[r²SCAN] Sc2O2Se (P6_3/mmc): electronic permittivity = 6.43, ionic permittivity = 11.0, refractive index = 2.54, birefringence = 0.009, reflectance below the gap = 0.189, electronic polarisability = 11.0 Å³ per formula unit
[HSE06] Na3Fe(PO4)2 (C2/c): electronic permittivity = 2.90, refractive index = 1.70, birefringence = 0.095, reflectance below the gap = 0.067, electronic polarisability = 14.6 Å³ per formula unit
[HSE06] CoS6F2 (P-1): electronic permittivity = 4.40, refractive index = 2.10, birefringence = 0.357, reflectance below the gap = 0.126, electronic polarisability = 20.4 Å³ per formula unit
[r2SCAN+rVV10 and HSE06] C14H8CuF4N4O4 (P-1): electronic permittivity = 2.62, ionic permittivity = 0.88, refractive index = 1.62, birefringence = 0.272, reflectance below the gap = 0.056, electronic polarisability = 30.2 Å³ per formula unit